## RhPb (space group #191)
DFT-r2SCAN results
number of 4d electrons per rhodium atom in filled states: 8.4
Rh 4d-band center vs. E_F (occupied states): -2.36 eV
number of 6s electrons per lead atom in filled states: 1.6
Pb 6s-band center vs. E_F (occupied states): -9.19 eV
number of 6p electrons per lead atom in filled states: 2.3
Pb 6p-band center vs. E_F (occupied states): -3.38 eV

## MnRh14Ir (space group #123)
DFT-r2SCAN results
number of 3d electrons per manganese atom in filled states: 5.5
Mn 3d-band center vs. E_F (occupied states): -2.84 eV
number of 4d electrons per rhodium atom in filled states: 8.2
Rh 4d-band center vs. E_F (occupied states): -3.09 eV
number of 5d electrons per iridium atom in filled states: 7.8
Ir 5d-band center vs. E_F (occupied states): -3.66 eV

## KTl3U2Te6 (space group #12)
r²SCAN+rVV10 results
number of 5f electrons per uranium atom in filled states: 2.9
DOS-weighted average of E − E_VBM over occupied U 5f states: -0.64 eV
number of 5s electrons per tellurium atom in filled states: 1.7
DOS-weighted average of E − E_VBM over occupied Te 5s states: -10.42 eV
number of 5p electrons per tellurium atom in filled states: 4.4
DOS-weighted average of E − E_VBM over occupied Te 5p states: -1.91 eV

## Ag2Ge3Br8 (space group #12)
r²SCAN+rVV10 results
number of 4d electrons per silver atom in filled states: 9.9
DOS-weighted average of E − E_VBM over occupied Ag 4d states: -2.67 eV
number of 4s electrons per germanium atom in filled states: 2.0
DOS-weighted average of E − E_VBM over occupied Ge 4s states: -6.61 eV
number of 4p electrons per germanium atom in filled states: 1.6
number of 4p electrons per bromine atom in filled states: 5.3

## Sr2InGaN (space group #11)
r²SCAN+rVV10 results
number of 4p electrons per gallium atom in filled states: 1.9
Ga 4p-band center vs. E_F (occupied states): -2.67 eV
number of 2p electrons per nitrogen atom in filled states: 4.6
N 2p-band center vs. E_F (occupied states): -2.60 eV

## Ca2HfSnN4 (space group #10)
DFT-r2SCAN results
number of 2p electrons per nitrogen atom in filled states: 4.5
DOS-weighted average of E − E_VBM over occupied N 2p states: -2.12 eV

## HfPd3 (space group R-3m)
DFT-r2SCAN results
number of 5d electrons per hafnium atom in filled states: 2.7
Hf 5d-band center vs. E_F (occupied states): -3.44 eV
number of 4d electrons per palladium atom in filled states: 9.3
Pd 4d-band center vs. E_F (occupied states): -3.56 eV

## BaRuGe (space group #129)
r²SCAN+rVV10 results
number of 5p electrons per barium atom in filled states: 5.9
Ba 5p-band center vs. E_F (occupied states): -13.98 eV
number of 4d electrons per ruthenium atom in filled states: 7.7
Ru 4d-band center vs. E_F (occupied states): -2.12 eV
number of 4s electrons per germanium atom in filled states: 1.5
Ge 4s-band center vs. E_F (occupied states): -8.81 eV

## Mn6FeZnN2 (space group P4/mmm)
DFT-r2SCAN results
number of 3d electrons per manganese atom in filled states: 5.6
Mn 3d-band center vs. E_F (occupied states): -3.25 eV
number of 3d electrons per iron atom in filled states: 6.7
Fe 3d-band center vs. E_F (occupied states): -2.88 eV
number of 3d electrons per zinc atom in filled states: 10
Zn 3d-band center vs. E_F (occupied states): -7.54 eV

## FeCuAl2 (space group #225)
DFT-r2SCAN results
number of 3d electrons per iron atom in filled states: 7.1
Fe 3d-band center vs. E_F (occupied states): -2.00 eV
number of 3d electrons per copper atom in filled states: 9.7
Cu 3d-band center vs. E_F (occupied states): -4.38 eV
number of 3p electrons per aluminum atom in filled states: 2.5
Al 3p-band center vs. E_F (occupied states): -4.44 eV

## La2InSn9 (space group P4/mmm)
DFT-r2SCAN results
number of 5p electrons per indium atom in filled states: 1.6
In 5p-band center vs. E_F (occupied states): -4.76 eV
number of 5s electrons per tin atom in filled states: 1.6
Sn 5s-band center vs. E_F (occupied states): -6.86 eV
number of 5p electrons per tin atom in filled states: 2.4
Sn 5p-band center vs. E_F (occupied states): -2.89 eV

## C12H13N3O (space group #2)
r²SCAN+rVV10 results
number of 2p electrons per carbon atom in filled states: 2.7
DOS-weighted average of E − E_VBM over occupied C 2p states: -5.21 eV
number of 1s electrons per hydrogen atom in filled states: 0.7
DOS-weighted average of E − E_VBM over occupied H 1s states: -5.52 eV
number of 2p electrons per oxygen atom in filled states: 4.6
DOS-weighted average of E − E_VBM over occupied O 2p states: -3.99 eV